Q: What does rigid-ion Morse (force field) give for O<sub>8</sub>Sn<sub>3</sub>Ti [Immm, No. 71] (+2% biaxial strain in the (001) plane, other dimensions held)?
A: The energy relative to the unstrained cell is 15.61 meV/atom and the mean in-plane stress, positive in tension is 10.22 GPa.

Q: What does r²SCAN give for In5As3S3 [Pmm2]?
A: The median energy of the optical transitions is 4.489 eV.

Task: estimate the vdW-DF result for MnNbZn<sub>4</sub> [F-43m, No. 216].
Answer: net magnetic moment 0.10 μB/atom

Task: estimate the TM result for Rb2NaTa3Se9 [P-3m1] (remark: doubtful: it includes the strain energy of another functional's geometry).
Answer: formation energy -0.74 eV/atom

Task: estimate the SevenNet-0 (machine-learned potential) result for CdO<sub>6</sub>Pb<sub>2</sub>Se [Fm-3m, No. 225].
Answer: volume 13.6 Å³/atom

Task: estimate the r²SCAN result for C<sub>3</sub>Nb<sub>2</sub>Ta<sub>2</sub>Ti<sub>2</sub> [C2/m, No. 12] (+0.75% uniaxial strain along [100]).
Answer: density of states within about 0.2 eV of the Fermi level 0.526 states/eV per atom, energy relative to the unstrained cell 0.283 meV/atom and uniaxial stress, positive in tension 0.993 GPa

Q: What does PBEsol+DMFT give for TiIr2Ni [I-4m2] (on the lattice of TiCo2Ni)?
A: The largest lasting moment of a d shell in the paramagnet is 0.087 μB, the largest instantaneous moment of a d shell is 1.588 μB and the mass enhancement of the quasiparticles is 1.094.

Task: estimate the rigid-ion Morse (force field) result for AlO<sub>6</sub>ScZn<sub>3</sub> [R3m, No. 160] (at 1.5 GPa).
Answer: volume 10.9 Å³/atom

Task: estimate the LAK result for ClF<sub>3</sub>Ti [Pm-3m, No. 221] (remark: doubtful: the run may have ended in a false, metastable or unconverged electronic or spin state).
Answer: density of states within about 0.2 eV of the Fermi level 1.420 states/eV per atom and spin polarisation near the Fermi level 10.62 %

Measurements on unstrained SnO2 (rutile, P42/mnm) find a band gap of 3.5 eV.
Q: What does HISS give for rutile tin dioxide [P4<sub>2</sub>/mnm, No. 136] (+1.6% uniaxial strain along [110], other dimensions held)?
A: The computed smallest direct gap is 4.208 eV, the energy relative to the unstrained cell is 4.171 meV/atom and the uniaxial stress, positive in tension is 7.001 GPa.

Task: estimate the LDA result for MgHg3S2Se2 [R3m] (+2% biaxial strain in the (0001) plane).
Answer: energy relative to the unstrained cell 5.966 meV/atom and mean in-plane stress, positive in tension 1.900 GPa

Q: What does r2SCAN+D3(BJ) give for LiNb<sub>13</sub>O<sub>33</sub> [C2/m, No. 12] (+2.25% shear strain between [100] and [010])?
A: The shear stress is 0.394 GPa.

Q: What does r²SCAN give for IrLa<sub>4</sub>S<sub>2</sub>Se [P2/m, No. 10] (-1.2% uniaxial strain along [001])?
A: The density of states within about 0.2 eV of the Fermi level is 0.733 states/eV per atom, the energy relative to the unstrained cell is 1.013 meV/atom and the uniaxial stress, positive in tension is -0.938 GPa.

Task: estimate the GGA-PBEsol result for MnPd<sub>9</sub>V<sub>2</sub> [P4/mmm, No. 123] (on the lattice of Nb2MnPd9).
Answer: net magnetic moment 0.47 μB/atom

Task: estimate the B3LYP result for ScIn3Se4Te2 [Cm].
Answer: computed band gap 0.83 eV

Q: What does mBEEF give for ordered Na<sub>0.5</sub>Li<sub>0.5</sub>NbS<sub>2</sub> [P-3m1, No. 164]?
A: The formation energy is -1.37 eV/atom.